Calculated properties

crystal  symmetry  functional  result
SrB2S4  #14  r2SCAN  bulk modulus B0 51 GPa
Sr2Zn4SnGe3  P-4m2  r2SCAN  enthalpy of formation -0.41 eV/atom
Ru5FeTa6  #71  r2SCAN  (ρλ)_max (worst transport axis) 25.7 ×10⁻¹⁶ Ω m²
InTi3H  #221  r2SCAN  volume 14.6 A^3/atom
C8H20Br2CoO6  #2  r2SCAN+rVV10  hole effective mass at 17° from the a* axis 12 mₑ; hole effective mass mh* at 2° from [010] 14 mₑ
C8H3F2NO  #19  r2SCAN+rVV10  volume 10.6 A^3/atom
AlGaPd2  #4  r2SCAN  450 nm reflectance 51 %; 550 nm reflectance 55 %; 633 nm reflectance 52 %; 650 nm reflectance 52 %
Sr3Sb2 (tristrontium diantimonide)  #122  r2SCAN+rVV10  volume 37.6 A^3/atom
Np3S5  #62  r2SCAN  closest Np–S contact distance 2.69 Å
C5H3ClN6Pd  #15  r2SCAN+rVV10  closest C–H contact distance 1.08 Å; closest C–N contact distance 1.32 Å; NN N–N separation 1.32 Å; closest Pd–N contact distance 2.01 Å; closest Pd–Cl contact distance 2.29 Å
WScRa2O6  #166  r2SCAN+U  Sc 3d orbital occupancy per atom 1.3; DOS-weighted average of E − E_VBM over occupied Sc 3d states -4.63 eV; W 5d orbital occupancy per atom 3.3; DOS-weighted average of E − E_VBM over occupied W 5d states -5.24 eV; O 2p orbital occupancy per atom 5.1; DOS-weighted average of E − E_VBM over occupied O 2p states -4.11 eV
C16H28N2O4  P-1  r2SCAN+rVV10  C 2p orbital occupancy per atom 2.8; DOS-weighted average of E − E_VBM over occupied C 2p states -5.74 eV; H 1s orbital occupancy per atom 0.7; DOS-weighted average of E − E_VBM over occupied H 1s states -5.99 eV; O 2p orbital occupancy per atom 4.5; DOS-weighted average of E − E_VBM over occupied O 2p states -4.52 eV
Ga2CoSc5  #55  r2SCAN  electric field gradient Vzz at Co 3.13 ×10²¹ V/m²; asymmetry parameter of the electric field gradient at Co 0.87; Co quadrupolar coupling magnitude 31.8 MHz; highest zero-field quadrupole resonance frequency of the Co nuclei 6.26 MHz; electric field gradient Vzz at Ga 6.86 ×10²¹ V/m²; asymmetry parameter of the electric field gradient at Ga 0.03
CrWV2  #216  r2SCAN  V 3d orbital occupancy per atom 3.9; V 3d-band center vs. EF (occupied states) -1.51 eV; W 5d orbital occupancy per atom 5.1; W 5d-band center vs. EF (occupied states) -2.38 eV; Cr 3d orbital occupancy per atom 5.2; Cr 3d-band center vs. EF (occupied states) -1.70 eV
NiPTe  #31  r2SCAN  P 3p orbital occupancy per atom 3.6; P 3p-band center vs. EF (occupied states) -4.06 eV; Ni 3d orbital occupancy per atom 8.8; Ni 3d-band center vs. EF (occupied states) -2.76 eV; Te 5s orbital occupancy per atom 1.9; Te 5s-band center vs. EF (occupied states) -12.22 eV
Ni3C (trinickel carbide)  #62  r2SCAN  hyperbolic window width 0.00 eV; absorptive part ε2 of the interband dielectric function averaged from 800 to 2500 nm 52
Ga4Ni2CoLa  #166  r2SCAN  bulk modulus B0 108 GPa
AlAuLa2  #11  r2SCAN  ε2 at 3 eV excluding the intraband (Drude) term 7.5; ε2 at 5 eV excluding the intraband (Drude) term 4.9
In3Rh4Hf  #139  r2SCAN  (ρλ)_max (worst transport axis) 27.6 ×10⁻¹⁶ Ω m²
Pd7Mn  #225  r2SCAN  Mn 3d orbital occupancy per atom 5.4; Mn 3d-band center vs. EF (occupied states) -3.03 eV; Pd 4d orbital occupancy per atom 9.3; Pd 4d-band center vs. EF (occupied states) -2.65 eV
Sr7Os4O19  C2/m  r2SCAN  mean Bader atomic volume of strontium 15.8 Å^3; mean Bader atomic volume of osmium 9.9 Å^3; mean Bader atomic volume of oxygen 12.6 Å^3
PuInPbBr6  #163  r2SCAN+U  magnetisation μ0M 0.17 T
CaCu5Si2  Immm  r2SCAN  enthalpy of formation -0.21 eV/atom
Zn3Cu2Mg4  #12  r2SCAN  DOS at EF 0.26 per eV per atom